At the r2SCAN meta-GGA level, Sc at infinite dilution in alpha-Ti [No. 194] shows a heat of solution of Sc on Ti's site of 0.30 eV, a heat of solution of Sc on Ti's site at saturation of 0.30 eV and a change of volume by one atom of Sc on Ti's site of 5.6 Å³.